First-principles data

| Compound | Symmetry | Case | Functional | Remark | Result |
|---|---|---|---|---|---|
| Cs2AlP3O10 | P21/c | at 600 K | r²SCAN | - | median mean free path of heat-carrying phonons 1.3 nm; median group velocity of heat-carrying phonons 1.5 km s⁻¹; median phonon scattering time for heat-carrying modes 1.5 ps |
| AsCaO5Sc | C2/c, No. 15 | - | r²SCAN | - | Fröhlich coupling constant α for electrons 2.51; e⁻ polaron binding energy 159 meV; electron polaron effective mass 0.85 mₑ; mean energy of the longitudinal polar phonons 61 meV |
| As2CdO6 | P-31m, No. 162 | at 300 K | r²SCAN | - | frequency at 50% cumulative lattice thermal conductivity for 100 nm grains 127 cm⁻¹; frequency at 90% cumulative lattice thermal conductivity for 100 nm grains 389 cm⁻¹ |
| monazite-type O4PY | - | - | r²SCAN | - | root mean square displacement (RMSD) of Y along the crystallographic a axis at 298 K 0.072 Å; square root of the b-axis mean-square displacement of Y at 298 K 0.065 Å; rms displacement of Y along c at 298 K 0.070 Å; root mean square displacement (RMSD) of P along the crystallographic a axis at 298 K 0.059 Å; square root of the b-axis mean-square displacement of P at 298 K 0.062 Å; rms displacement of P along c at 298 K 0.062 Å |
| Ba3O6Sb2 | P-1, No. 2 | - | r²SCAN | - | E_f -2.40 eV per atom |
| GeSr2 | Fm-3m, No. 225 | at 600 K | r²SCAN | - | frequency at which the normalised accumulated lattice thermal conductivity reaches 50% 52 cm⁻¹; frequency at which the normalised accumulated lattice thermal conductivity reaches 90% 99 cm⁻¹ |
| BaY2MnS5 | I4/mcm | - | r²SCAN | without LO-TO splitting | highest-frequency Γ mode without LO–TO splitting 398 cm⁻¹ |
| Al2Se3 | Cc, No. 9 | - | r2SCAN and r2SCAN+rVV10 | - | refractive index n for polarisation along θ = 59° from z, φ = 0° from x 2.334; refractive index nb (E ∥ b) 2.335; refractive index n for polarisation along θ = 31° from z, φ = 180° from x 2.367 |